Q: What does r2SCAN give for Mn₃As₄ in C2/m, No. 12?
A: The incompressibility is 59 GPa.

Q: What does r2SCAN+rVV10 give for Ba₁₀Ga₄O in I222, No. 23?
A: The theoretical band gap is 0.00 eV.

Task: estimate the r2SCAN result for the (11-20) WC-type ZrTe surface.
Answer: γ_surf 1.10 J/m2

Task: estimate the r2SCAN result for Lu₃Au₃Sb₄ in I-43d, No. 220.
Answer: volume per atom 23.5 Å³ per atom